Task: estimate the rev-vdW-DF2 result for Sn8C7Ge (P3m1, No. 156).
Answer: volume 18 Å³/atom

Q: What does LDA give for Hf2IrAgSn2 intermetallic (R3m, No. 160) (+1.6% [1-100] uniaxial strain) (remark: doubtful)?
A: The mean electron mass is 0.43 m_e.

Q: What does EAM (force field) give for Fe2PtNi intermetallic (Pmmm, No. 47) ((010) biaxial strain, ε = +1.5%)?
A: The volume is 12 Å³/atom.

Task: estimate the PBE+D4 result for AgSe3 (silver selenide) (P4/mmm, No. 123).
Answer: density of states within about 0.2 eV of the Fermi level 0.434 states/eV per atom and mean Fermi velocity 10.80 10⁵ m/s

Task: estimate the PBE result for InGa3As4 (Cm) (+1.6% biaxial strain in the (100) plane).
Answer: energy relative to the unstrained cell 5.067 meV/atom and mean in-plane stress, positive in tension 2.010 GPa

Q: What does LDA give for ScInAlN3 (Imm2) (-0.5% uniaxial strain along [100])?
A: The theoretical band gap is 1.7 eV.

Q: What does HSE06 give for Mn2Te3 (manganese telluride) (R-3c, No. 167) ((0001) biaxial strain, ε = +1.6%)?
A: The largest spin moment on one atom is 3.951 μB.

Q: What does vdW-DF-cx give for ordered ZnS0.5Se0.5 (Pmn2_1, No. 31) ((010) biaxial strain, ε = +0.8%)?
A: The theoretical smallest direct gap is 1.606 eV.

Task: estimate the PET-MAD-S 1.6 (machine-learned potential) result for Ba2SnTiO6 (barium tin titanium oxide) (Fm-3m, No. 225) (-2% [110] uniaxial strain).
Answer: volume 13 Å³/atom

Task: estimate the r²SCAN result for LiCdPO4 (I-4, No. 82).
Answer: mean electron mass 0.55 m_e

Task: estimate the PET-OMat-S (machine-learned potential) result for Co2Ni3CuAl6 (Cm) (-4.5% uniaxial strain along [001]).
Answer: energy relative to the unstrained cell 17.13 meV/atom and uniaxial stress, positive in tension -10.41 GPa

Q: What does MACE-MPA-0 (machine-learned potential) give for Ir3NiSi8 (iridium nickel silicide) (Pmmm, No. 47)?
A: The energy of formation is -0.5 eV/atom.

Q: What does PBEsol give for TiNbGe2Si2 (C2) (-1% uniaxial strain along [100])?
A: The volume is 15 Å³/atom.

Q: What does PBEsol give for a 2D form of HfZrVSe6 (hafnium zirconium vanadium selenide)?
A: The net moment is 0.2 μB/atom.

Task: estimate the WC result for rock-salt LaTe (Fm-3m) (-0.75% biaxial strain in the (110) plane).
Answer: density of states within about 0.2 eV of the Fermi level 0.662 states/eV per atom, mean Fermi velocity 6.843 10⁵ m/s, energy relative to the unstrained cell 0.979 meV/atom and mean in-plane stress, positive in tension -0.738 GPa

Task: estimate the SevenNet-0+D3(BJ) (machine-learned potential) result for YSi2NbO8 (I-4, No. 82).
Answer: elastic constant C44 66.87 GPa, Poisson's ratio (Hill average) 0.309, longitudinal speed of sound in a polycrystal 7.663 km/s, transverse speed of sound in a polycrystal 4.031 km/s and elastic Debye temperature 621.1 K

Task: estimate the r²SCAN result for ordered Nb0.5Ta0.5C (P4/mmm, No. 123).
Answer: bulk modulus 325 GPa

Task: estimate the PBEsol result for MnAu intermetallic (R-3m, No. 166) (remark: not the ground state; doubtful).
Answer: density of states within about 0.2 eV of the Fermi level 0.463 states/eV per atom and spin polarisation near the Fermi level -27.25 %

Task: estimate the PBEsol result for Sr2ZrPbO6 (P4/mmm).
Answer: mean electron mass 0.23 m_e

Q: What does MACE-MPA-0 (machine-learned potential) give for NaBiZr2O6 (R3)?
A: The bulk modulus is 111 GPa.

Q: What does GW (G₀W₀@PBE) give for fluorite MgF2 (Fm-3m) (-2% uniaxial strain along [110])?
A: The theoretical smallest direct gap is 10.68 eV.
In experiments on unstrained MgF2 (P42/mnm), the band gap is 12.0 eV.

Q: What does HSE06+D4 give for In2Ga2P3As (Cm)?
A: The theoretical smallest direct gap is 1.493 eV.

Q: What does PET-MAD-S 1.6 (machine-learned potential) give for Ba2AuGaF8 (P4mm) (remark: doubtful: it includes the strain energy of another functional's geometry)?
A: The energy of formation is -2.9 eV/atom.

Q: What does PET-OMat-S (machine-learned potential) give for PbAlAsSe (P4/mmm)?
A: The bulk modulus is 56 GPa.